DFT results

m-HfO2(-111), bare before treatment, with S on O sites at 3.1 nm⁻², recoil ejection of S from the surface, T = 0 K, cell area A = 1.31 nm², outward recoil ⊥ surface, outermost S bound to 2 substrate Hf atoms
functional: r²SCAN
remark: not checked against measurements
unrelaxed binding energy of S (cost of removal as a neutral atom, all atoms fixed): 7.14 eV

uncovered Cu2O(111) substrate, recoil ejection of O from the surface, O atom 1.14 Å below the topmost atom, with 4 O-Cu bonds to the surface, recoil along the outward surface normal, 1.24 nm² cell, 0 K
functional: RPBE on r2SCAN geometries
remark: not checked against measurements
unrelaxed binding energy of O (cost of removal as a neutral atom, all atoms fixed): 5.68 eV

initially bare Cu(111), then modified (added I: 4.6 per nm²), recoil ejection of I from the surface, kick along the outward normal to the I atom, which has 3 I-Cu bonds to the surface and is outermost, 0.66 nm² cell at 0 K
functional: RPBE on r2SCAN geometries
remark: the same calculation in r2SCAN missed its lab check on differences between elements' cohesive energies
unrelaxed binding energy of I (cost of removal as a neutral atom, all atoms fixed): 2.15 eV

α-Al2O3(0001) fluorinated with 5.1 nm⁻² terminal F and 5.1 nm⁻² bridging F, recoil ejection of AlF2 from the surface, AlF2 kicked as a unit along the outward surface normal, shared ligands included, bound by 2 Al-O and 2 F-Al bonds, Al 1.61 Å below the topmost atom, 1.37 nm² supercell, T = 0 K
functional: HSE06 on r2SCAN geometries
remark: not checked against measurements
frozen-geometry removal energy E_rem of neutral AlF2: 10.82 eV